{"compound": "LaMn3Si2", "space_group": "P6/mmm", "system": "on the lattice of LaOs3Si2", "method": "PBEsol", "mean NN distance [Å]": 2.584, "⟨d⟩ from the Mn site to its 8 NNs [Å]": 2.621}
{"compound": "orthorhombic NbRh", "space_group": "Pmma", "system": "sheared by +3% between the [010] and [100] axes", "method": "r2SCAN", "mean NN distance [Å]": 2.707, "shortest Nb–X distance (X in the first shell) [Å]": 2.707, "distance from niobium to the furthest atom in its first coordination sphere [Å]": 3.011}
{"compound": "tetragonal Cd5Se2Te3", "space_group": "I-4m2", "system": "sheared by +1.2% between the [110] and [001] axes", "method": "PBEsol", "mean NN distance [Å]": 2.714, "shortest Te–X distance (X in the first shell) [Å]": 2.788, "distance from tellurium to the furthest atom in its first coordination sphere [Å]": 2.796}
{"compound": "TiHfO4", "space_group": "Pnc2", "system": "on the lattice of SnHfO4", "method": "PBEsol", "mean NN distance [Å]": 1.948, "⟨d⟩ from the Ti site to its 6 NNs [Å]": 2.046}
{"compound": "In4Al2N3As3", "space_group": "Pmm2", "system": "-3% biaxial strain in the (001) plane, other dimensions held", "method": "PBEsol", "mean NN distance [Å]": 2.184, "shortest As–X distance (X in the first shell) [Å]": 2.373, "distance from arsenic to the furthest atom in its first coordination sphere [Å]": 2.556}
{"compound": "hexagonal V3Ti2Ge3", "space_group": "P63/mcm", "system": "at the lattice parameters of Hf3Ti2Ge3", "method": "PBEsol", "mean NN distance [Å]": 2.623, "⟨d⟩ from the V site to its 15 NNs [Å]": 3.124}
{"compound": "hexagonal WMo3N4", "space_group": "P-6m2", "system": "sheared by +1.12% between the [11-20] and [1-100] axes", "method": "PBE", "mean NN distance [Å]": 2.158, "shortest N–X distance (X in the first shell) [Å]": 2.135, "distance from nitrogen to the furthest atom in its first coordination sphere [Å]": 2.258}
{"compound": "orthorhombic La3Ni4Si4", "space_group": "Immm", "system": "under biaxial strain of +1% in the (001) plane, other dimensions fixed", "method": "PBEsol", "mean NN distance [Å]": 2.555, "shortest Ni–X distance (X in the first shell) [Å]": 2.343, "distance from nickel to the furthest atom in its first coordination sphere [Å]": 2.370}
{"compound": "rhombohedral AgSbTi2O6", "space_group": "R3", "system": "under biaxial strain of -2.25% in the (0001) plane, other dimensions fixed", "method": "PBE", "mean NN distance [Å]": 1.974, "shortest O–X distance (X in the first shell) [Å]": 1.853, "distance from oxygen to the furthest atom in its first coordination sphere [Å]": 2.105}
{"compound": "orthorhombic Au3Cu3Sn2", "space_group": "Amm2", "system": "sheared by +3% between the [010] and [100] axes", "method": "PBEsol", "mean NN distance [Å]": 2.656, "shortest Sn–X distance (X in the first shell) [Å]": 2.719, "distance from tin to the furthest atom in its first coordination sphere [Å]": 3.088}
{"compound": "monoclinic ZrWSn2S8", "space_group": "C2/m", "system": "sheared by +2.25% between the [010] and [001] axes", "method": "r2SCAN", "mean NN distance [Å]": 2.482, "shortest Sn–X distance (X in the first shell) [Å]": 2.583, "distance from tin to the furthest atom in its first coordination sphere [Å]": 2.632}
{"compound": "SrIn2TiO6", "space_group": "R32", "system": "on the lattice of SrLa2TiO6", "method": "PBEsol", "mean NN distance [Å]": 2.040, "⟨d⟩ from the In site to its 6 NNs [Å]": 2.399}
{"compound": "rhombohedral Bi2Se3", "system": "under biaxial strain of +1.6% in the (0001) plane, other dimensions fixed", "method": "PBE+D3(BJ)", "mean NN distance [Å]": 2.924, "shortest Se–X distance (X in the first shell) [Å]": 2.882, "distance from selenium to the furthest atom in its first coordination sphere [Å]": 3.091}
{"compound": "TiSeTe", "system": "freestanding sheet, uniaxial strain ε_xx = +1%, x ∥ shortest lattice vector", "method": "PBE", "mean NN distance [Å]": 2.627, "vertical height h between the lowest and highest atoms [Å]": 3.271, "shortest Ti–X distance (X in the first shell) [Å]": 2.540, "distance from titanium to the furthest atom in its first coordination sphere [Å]": 2.811, "in-plane transverse strain [%]": -0.237}
{"compound": "tetragonal Mg4AlNbO8", "space_group": "I-4", "system": "sheared by +1.12% between the [001] and [100] axes", "method": "PBE", "mean NN distance [Å]": 1.863, "shortest Nb–X distance (X in the first shell) [Å]": 1.860, "distance from niobium to the furthest atom in its first coordination sphere [Å]": 1.863}
{"compound": "monoclinic ScGaAl2N4", "space_group": "Pm", "system": "under biaxial strain of +4.5% in the (010) plane, other dimensions fixed", "method": "PBEsol", "mean NN distance [Å]": 1.973, "shortest Al–X distance (X in the first shell) [Å]": 1.939, "distance from aluminum to the furthest atom in its first coordination sphere [Å]": 2.027}
{"compound": "Mg2Pb3Se5", "space_group": "I4/mmm", "system": "+1.6% uniaxial strain along [100], other dimensions held", "method": "PBE", "mean NN distance [Å]": 2.800, "shortest Mg–X distance (X in the first shell) [Å]": 2.634, "distance from magnesium to the furthest atom in its first coordination sphere [Å]": 3.050}
{"compound": "Cr2In", "space_group": "I4/mmm", "system": "+5.4% shear strain between [100] and [001]", "method": "r2SCAN", "mean NN distance [Å]": 2.466, "shortest Cr–X distance (X in the first shell) [Å]": 2.312, "distance from chromium to the furthest atom in its first coordination sphere [Å]": 2.446}
{"compound": "monoclinic W4Mo", "space_group": "C2/m", "system": "under biaxial strain of +2.4% in the (100) plane, other dimensions fixed", "method": "PBEsol", "mean NN distance [Å]": 2.734, "shortest Mo–X distance (X in the first shell) [Å]": 2.733, "distance from molybdenum to the furthest atom in its first coordination sphere [Å]": 2.802}
{"compound": "trigonal Bi2Te", "space_group": "P-3m1", "system": "at the lattice parameters of Bi2Se", "method": "PBE+D3(BJ)", "mean NN distance [Å]": 3.053, "average distance from the Te site to its first coordination shell [Å]": 3.123}
{"compound": "Ga8As5Sb3", "space_group": "Cm", "system": "+1.5% uniaxial strain along [001], other dimensions held", "method": "PBE", "mean NN distance [Å]": 2.534, "shortest As–X distance (X in the first shell) [Å]": 2.479, "distance from arsenic to the furthest atom in its first coordination sphere [Å]": 2.580}
{"compound": "orthorhombic Na2ZnBr4", "space_group": "Pnma", "system": "under biaxial strain of -2.25% in the (001) plane, other dimensions fixed", "method": "r2SCAN", "mean NN distance [Å]": 2.543, "shortest Na–X distance (X in the first shell) [Å]": 2.873, "distance from sodium to the furthest atom in its first coordination sphere [Å]": 2.954}
{"compound": "monoclinic Ga3Al3N5P", "space_group": "Cm", "system": "under biaxial strain of +3% in the (001) plane, other dimensions fixed", "method": "PBEsol", "mean NN distance [Å]": 1.975, "shortest Al–X distance (X in the first shell) [Å]": 1.872, "distance from aluminum to the furthest atom in its first coordination sphere [Å]": 1.963}
{"compound": "monoclinic MnFeCo2Ni4", "space_group": "C2/m", "system": "-3.6% strain along [001], no Poisson relaxation", "method": "PBEsol", "mean NN distance [Å]": 2.387, "shortest Mn–X distance (X in the first shell) [Å]": 2.387, "distance from manganese to the furthest atom in its first coordination sphere [Å]": 2.462}